First-principles data

1. O2 adsorbed on Al-terminated RuAl(100): rev-vdW-DF2 zero-point energy change on adsorption 0.04 eV, net Bader charge on the adsorbate -1.64 e, work function change on adsorption (one adsorbate per 1.07 nm²) 1.01 eV, highest harmonic wavenumber of the adsorbate 783 cm-1
2. elemental silicon (Si), Tc_Si, charge: 0 e, spin state: S = 1/2, approximate point group: -42m (D_2d): DD-PBE0 on HSE06 geometries net spin on all the Si atoms 0.14 electrons, net spin on all the Tc atoms 0.86 electrons